- TaRhB [Pnma]: DFT-PBE energy of formation -0.6 eV/atom
- MnPdBi [F-43m]: DFT-r2SCAN net moment 1.4 μB/atom
- AlBS3 [P6_1]: HSEsol theoretical least direct gap 3.70 eV, density 2.64 g/cm³, energy above competing phases 13 meV/atom
- NbVCo2Sb2 [I-42d]: DFT-PBE energy of formation -0.2 eV/atom